First-principles data

TASK run on interstitial H near the interface of SiO2 on the polar faces of 4H-SiC (model 3), 1.2 Å into the amorphous SiO2 from interface 1, the Si face, (0001), of 4H-SiC against SiO2, bonded to 1 C at charge +1, bonded to 1 Si at charge -1 (remark: one site in one model; the same calculation in HSE06 missed its lab check) finished: effective U for charge state 0 = 0.61 eV